niobium trialuminide (space group I4/mmm), S(i) diffusion, fast-diffusion direction, little anisotropy, 1 bar S2 atmosphere, dilute-limit model excluding compound formation by PBEsol + harmonic transition-state theory on rescaled r2SCAN geometries and vibrations (remark: not checked against measurements; reaching this path from the most stable site may cost more) -> log₁₀[Φ/(atoms m⁻¹ s⁻¹)] at 100 °C -33.8, log₁₀[Φ/(atoms m⁻¹ s⁻¹)] at 400 °C -10.9, log₁₀[Φ/(atoms m⁻¹ s⁻¹)] at 800 °C 0.0
WC (space group P-6m2), P migration by the interstitial mechanism, at rest P takes a site of C and pushes that atom out, in the fastest direction, within the (001) plane, under 1 bar of P2, as if the solution stayed dilute and no compound formed by r2SCAN+rVV10 + harmonic transition-state theory on rescaled r2SCAN geometries and vibrations (remark: not checked against measurements; the small cell strains the interstitial, raising its energy; the small cell strains the saddle, raising its energy; the barrier within one plane is at rougher settings; one saddle of the network is mostly a move of host atoms, with an assumed prefactor; one hop wasn't confirmed by a DFT saddle, so a barrier may be higher) -> log₁₀[Φ/(atoms m⁻¹ s⁻¹)] at 100 °C -80.0, log₁₀[Φ/(atoms m⁻¹ s⁻¹)] at 400 °C -36.7, log₁₀[Φ/(atoms m⁻¹ s⁻¹)] at 800 °C -16.6
hafnium carbide (space group Fm-3m), Cl(i) diffusion, Cl on the C sublattice in equilibrium, displaced C ejected, ambient 1 bar of Cl2, dilute-limit, compound formation neglected by r2SCAN + harmonic transition-state theory (remark: not checked against measurements; a lower path may have been missed) -> log₁₀[Φ/(atoms m⁻¹ s⁻¹)] at 100 °C -112.6, log₁₀[Φ/(atoms m⁻¹ s⁻¹)] at 400 °C -54.7, log₁₀[Φ/(atoms m⁻¹ s⁻¹)] at 800 °C -27.8
dititanium nitride (space group P42/mnm), P(i) diffusion, in its stable configuration P displaces N and occupies its site, along [001], where diffusion is fastest, P2 pressure of 1 bar, dilute limit assumed, compound formation neglected by r2SCAN + harmonic transition-state theory (remark: not checked against measurements; the lowest interstitial has a host atom off its site, which may take a high barrier to reach; in the undisturbed crystal it would dissolve less, bind to vacancies more strongly and perhaps move faster; one saddle of the network is mostly a move of host atoms, with an assumed prefactor; a lower path may have been missed; reaching this path from the most stable site may cost more) -> log₁₀[Φ/(atoms m⁻¹ s⁻¹)] at 400 °C 13.6, log₁₀[Φ/(atoms m⁻¹ s⁻¹)] at 800 °C 14.7
tungsten mononitride (space group Pm-3m), O(i) diffusion, resting configuration: O substitutes for N and expels it, in 1 bar H2O + 1 bar H2, ideal dilute solution without compound formation by r2SCAN+rVV10 + harmonic transition-state theory on rescaled r2SCAN geometries and vibrations (remark: not checked against measurements; the lowest interstitial has a host atom off its site, which may take a high barrier to reach; in the undisturbed crystal it would dissolve less, bind to vacancies much more strongly and perhaps move faster; one hop wasn't confirmed by a DFT saddle, so a barrier may be higher; a lower path may have been missed; reaching this path from the most stable site may cost more; beyond the dilute limit, so only a formal value) -> log₁₀[Φ/(atoms m⁻¹ s⁻¹)] at 800 °C -7.2
tantalum (space group P42/mnm), B(i) diffusion, highest-D direction, (001) in-plane, exposed to B2H6 and H2 each at 1 bar, Henrian behavior and no compound precipitation assumed by RPBE + harmonic transition-state theory on rescaled r2SCAN geometries and vibrations (remark: the same calculation in r2SCAN missed its lab check on diffusivities; beyond the dilute limit, so only a formal value) -> log₁₀[Φ/(atoms m⁻¹ s⁻¹)] at 100 °C 19.9, log₁₀[Φ/(atoms m⁻¹ s⁻¹)] at 400 °C 23.4, log₁₀[Φ/(atoms m⁻¹ s⁻¹)] at 800 °C 25.1
TiAlN2 (space group I41/amd), P(i) diffusion, ground state P_N with the N atom pushed out, fast direction lying in (001), p(P2) = 1 bar, infinite dilution, compound formation suppressed by PBEsol + harmonic transition-state theory on rescaled r2SCAN geometries and vibrations (remark: not checked against measurements; the small cell strains the interstitial, raising its energy; the small cell strains the saddle, raising its energy; one saddle of the network is mostly a move of host atoms, with an assumed prefactor) -> log₁₀[Φ/(atoms m⁻¹ s⁻¹)] at 100 °C -92.9, log₁₀[Φ/(atoms m⁻¹ s⁻¹)] at 400 °C -43.8, log₁₀[Φ/(atoms m⁻¹ s⁻¹)] at 800 °C -21.0
V2AlC (space group P63/mmc), O migration by the interstitial mechanism, in the fastest direction, within the (001) plane, under 1 bar of O2, as if the solution stayed dilute and no compound formed by r2SCAN+rVV10 + harmonic transition-state theory on rescaled r2SCAN geometries and vibrations (remark: not checked against measurements; one saddle of the network is mostly a move of host atoms, with an assumed prefactor; beyond the dilute limit, so only a formal value) -> log₁₀[Φ/(atoms m⁻¹ s⁻¹)] at 100 °C 34.6, log₁₀[Φ/(atoms m⁻¹ s⁻¹)] at 400 °C 27.0, log₁₀[Φ/(atoms m⁻¹ s⁻¹)] at 800 °C 23.5
WSi2 (space group I4/mmm), F migration by the interstitial mechanism, in the fastest direction, within the (001) plane, under 1 bar of F2, as if the solution stayed dilute and no compound formed by RPBE + harmonic transition-state theory on rescaled r2SCAN geometries and vibrations (remark: not checked against measurements) -> log₁₀[Φ/(atoms m⁻¹ s⁻¹)] at 100 °C -28.8, log₁₀[Φ/(atoms m⁻¹ s⁻¹)] at 400 °C -8.0, log₁₀[Φ/(atoms m⁻¹ s⁻¹)] at 800 °C 1.8
titanium diboride (space group P6/mmm), F(i) diffusion, highest-D direction, (001) in-plane, exposed to HF and H2 each at 1 bar, Henrian behavior and no compound precipitation assumed by PBEsol + harmonic transition-state theory on rescaled r2SCAN geometries and vibrations (remark: not checked against measurements) -> log₁₀[Φ/(atoms m⁻¹ s⁻¹)] at 100 °C -88.1, log₁₀[Φ/(atoms m⁻¹ s⁻¹)] at 400 °C -41.0, log₁₀[Φ/(atoms m⁻¹ s⁻¹)] at 800 °C -19.0